First-principles data

formula  symmetry  system  method  hole mass (harmonic mean over directions) [m_e]  energy relative to the unstrained cell [meV/atom]  shear stress [GPa]
Hf2ZrS6  P-3m1  +4.5% shear strain between [11-20] and [1-100]  PBE+D3(BJ)  0.624  7.992  2.624